First-principles data

crystal	functional	remark	result
BCC Ta asymmetric tilt GB (Σ3, GB planes (77-2)/(1 1 10), tilt axis [1-10])	DFT (r2SCAN)	not checked against measurements	ideal work of separation referenced to relaxed pristine surfaces 4.54 J m⁻²; work of cohesion of the perfect crystal across the grain-boundary planes 5.60 J m⁻²
Rh (fcc) Σ=3 asymmetric tilt boundary, GB planes (552)/(112), rotation axis [1-10]	DFT (r2SCAN)	not checked against measurements	ideal work of separation referenced to relaxed pristine surfaces 4.56 J m⁻²; work of cohesion of the perfect crystal across the grain-boundary planes 5.18 J m⁻²
Σ33 (714)[11-2] symmetric tilt grain boundary in diamond-cubic Si	DFT (r2SCAN)	not checked against measurements; may depend on the cell's size	ideal work of separation referenced to relaxed pristine surfaces 2.69 J m⁻²
(31-41) TB in h.c.p. Re	DFT (r2SCAN)	not checked against measurements	ideal work of separation referenced to relaxed pristine surfaces 5.35 J m⁻²; work of cohesion of the perfect crystal across the grain-boundary planes 6.90 J m⁻²
Σ21 (4-21)[11-2] symmetric tilt grain boundary in diamond-cubic C	DFT (r2SCAN)	not checked against measurements	ideal work of separation referenced to relaxed pristine surfaces 5.89 J m⁻²; work of cohesion of the perfect crystal across the grain-boundary planes 10.18 J m⁻²
Σ79 (11 1 6)[11-2] symmetric tilt grain boundary in bcc W	DFT (r2SCAN)	not checked against measurements	ideal work of separation referenced to relaxed pristine surfaces 4.91 J m⁻²; work of cohesion of the perfect crystal across the grain-boundary planes 7.94 J m⁻²
BCC Fe asymmetric tilt GB (Σ3, GB planes (552)/(112), tilt axis [1-10])	DFT (r2SCAN)	not checked against measurements; r2SCAN probably overstates its magnetism	ideal work of separation referenced to relaxed pristine surfaces 3.99 J m⁻²
(43-73) twin boundary of TaN in its WC-type structure	DFT (r2SCAN)	not checked against measurements	ideal work of separation referenced to relaxed pristine surfaces 4.30 J m⁻²; work of cohesion of the perfect crystal across the grain-boundary planes 7.05 J m⁻²
the Σ67 (337)[1-10] symmetric tilt grain boundary in fcc Au	DFT (r2SCAN)	not checked against measurements; a lower structure may exist; may depend on the cell's size	ideal work of separation referenced to relaxed pristine surfaces 1.77 J m⁻²
the Σ11 (995)/(-3 -3 13)[1-10] asymmetric tilt grain boundary in fcc Al	DFT (r2SCAN)	not checked against measurements; a lower structure may exist	ideal work of separation referenced to relaxed pristine surfaces 1.65 J m⁻²
Σ19(331)[1-10] symmetric tilt GB in bcc Nb	DFT (r2SCAN)	not checked against measurements; may depend on the cell's size	ideal work of separation referenced to relaxed pristine surfaces 3.72 J m⁻²
Σ37 (610)[001] symmetric tilt grain boundary in rock-salt TiN	DFT (r2SCAN)	not checked against measurements	ideal work of separation referenced to relaxed pristine surfaces 1.42 J m⁻²; work of cohesion of the perfect crystal across the grain-boundary planes 3.55 J m⁻²
the (11-24) twin boundary in WC-type WC	DFT (r2SCAN)	not checked against measurements; a lower structure may exist	ideal work of separation referenced to relaxed pristine surfaces 6.16 J m⁻²
(32-54) twin boundary of MoP in its WC-type structure	DFT (r2SCAN)	not checked against measurements	ideal work of separation referenced to relaxed pristine surfaces 2.67 J m⁻²; work of cohesion of the perfect crystal across the grain-boundary planes 4.51 J m⁻²
the Σ35 (513)[11-2] symmetric tilt grain boundary in rock-salt TaC	DFT (r2SCAN)	not checked against measurements	ideal work of separation referenced to relaxed pristine surfaces 3.89 J m⁻²; work of cohesion of the perfect crystal across the grain-boundary planes 6.23 J m⁻²
C11b MoSi2 (3 3 10)[1-10] symmetric tilt grain boundary	DFT (r2SCAN)	not checked against measurements	ideal work of separation referenced to relaxed pristine surfaces 3.32 J m⁻²; work of cohesion of the perfect crystal across the grain-boundary planes 5.48 J m⁻²